Calculated properties

| compound | symmetry | system | method | result |
|---|---|---|---|---|
| CuAl2SbO6 | P1, triclinic | - | r²SCAN+rVV10 | magnetic moment 0.0 μ_B/atom |
| Be<sub>2</sub>NiSc | R-3m | - | DFT (r2SCAN) | V/N 12 Å^3/atom |
| NiTeO<sub>3</sub> | Pnma | - | r²SCAN+U | K<sub>0</sub> 114 GPa |
| MnTa<sub>2</sub>Mg | P4/mmm | no spin | DFT (r2SCAN) | E<sub>f</sub> 0.1 eV atom⁻¹ |
| AuCu<sub>2</sub>Ge | Pmmn | - | DFT (r2SCAN) | V/N 14 Å^3/atom |
| FeRhAl2 | P4/mmm | - | DFT (r2SCAN) | shear modulus of elasticity 100 GPa; Young's modulus 248 GPa |
| Ba2Y2S5 | P2/m | - | DFT (r2SCAN) | V/N 28 Å^3/atom |
| Co3Ga | P63/mmc | - | DFT (r2SCAN) | maximum local magnetic moment 1.77 μB; magnetisation μ<sub>0M</sub> 1.27 T; abs((N_↑ − N_↓)/(N_↑ + N_↓)) at E<sub>F</sub> 73 % |
| MoTi<sub>3</sub>N<sub>5</sub> | P2<sub>1</sub> | - | DFT (r2SCAN) | V/N 10 Å^3/atom |
| AlN<sub>9</sub> | I-4 | - | hybrid DFT (HSE06) | calculated min. direct gap 4.15 eV |
| Ti3CrFe2N | Fd-3m | - | DFT (r2SCAN) | maximum local magnetic moment 2.08 μB; magnetisation μ<sub>0M</sub> 0.02 T; abs((N_↑ − N_↓)/(N_↑ + N_↓)) at E<sub>F</sub> 11 %; energy gain of the FM state over the most stable alternative spin configuration -8 meV per magnetic atom |
| TiCa<sub>2</sub>F<sub>6</sub> | P-3m1 | - | r²SCAN+U | calculated min. direct gap 2.72 eV |
| MoCrYN<sub>4</sub> | Imm2 | - | DFT (r2SCAN) | E<sub>f</sub> -0.9 eV atom⁻¹ |
| AlGeSiTe | P-3m1 | - | r²SCAN+rVV10 | shear modulus of elasticity 26 GPa; Young's modulus 64 GPa |
| CdOI<sub>2</sub> | P2<sub>1</sub>/c | - | r²SCAN+rVV10 | E<sub>f</sub> -0.6 eV atom⁻¹ |
| AsF<sub>6</sub>B | P2<sub>1</sub> | - | r²SCAN+rVV10 | E<sub>f</sub> -2.6 eV atom⁻¹ |